Within r²SCAN, K₂Na₂Mg₃ZnP₄ (Fmm2) is found to have a density of 2.357 g/cm³, a mean distance to the nearest neighbour of 2.760 Å, a lattice constant a of 8.603 Å, a lattice constant b of 8.621 Å, a lattice constant c of 14.68 Å and a mean distance from Mg to its 4 nearest neighbours of 2.594 Å.

Within DFT-LDA, ordered PbS₀.₅Te₀.₅ (R3̄m) (at 2 GPa) (remark: without LO-TO splitting) is found to have a highest zone-center phonon frequency of 182 cm-1.

Within HSE, RbNaTeBr6 (P312) (remark: doubtful: it includes the strain energy of another functional's geometry) is found to have a formation energy of -1.07 eV/atom.

NbTa₂Mo₅ (I4/mmm) was studied in r2SCAN+SOC, where its density of states within about 0.2 eV of the Fermi level equals 0.475 states/eV per atom.

ZnGeO₃ (Amm2) was studied in HSE, where its calculated band gap equals 3.37 eV.

FeCo₄Ni (P3m1) was studied in SevenNet-l3i5 (machine-learned potential), where its shear modulus (Hill average) equals 100.4 GPa, its Young's modulus (Hill average) equals 258.9 GPa, its elastic constant C11 equals 335.0 GPa, its elastic constant C12 equals 145.9 GPa, its elastic constant C13 equals 113.3 GPa and its elastic constant C33 equals 431.5 GPa.

In₂GaTe₂Se (P3̄m1) (biaxially strained by +1.5% in the (112̄0) plane) was studied in HSE, where its energy relative to the unstrained cell equals 2.566 meV/atom and its mean in-plane stress, positive in tension equals 1.084 GPa.

ZrNi₂P₂ (P3̄m1) was studied in GGA-PBEsol, where its density of states within about 0.2 eV of the Fermi level equals 0.730 states/eV per atom, its shear modulus (Hill average) equals 75.87 GPa, its Young's modulus (Hill average) equals 199.0 GPa, its elastic constant C11 equals 272.8 GPa, its elastic constant C12 equals 112.6 GPa and its elastic constant C13 equals 134.0 GPa.

Within r²SCAN, Hf₃ZnCd₂Ga₆ (C2/m) is found to have a density of 9.918 g/cm³, a mean distance to the nearest neighbour of 2.847 Å, a lattice constant a of 9.925 Å, a lattice constant b of 5.906 Å, a lattice constant c of 7.113 Å and a β of the conventional cell of 92.48 °.

Within GGA-PBEsol, CaVZnF₆ (P312) (remark: without LO-TO splitting) is found to have a highest zone-center phonon frequency of 440 cm-1.

NaRuF₆ (R3̄) (biaxially strained by -0.5% in the (0001) plane) was studied in r²SCAN, where its calculated band gap equals 2.07 eV.

Y₂LuAlS₆ (R3) was studied in MACE-MPA-0+D3(BJ) (machine-learned potential), where its formation energy equals -1.91 eV/atom.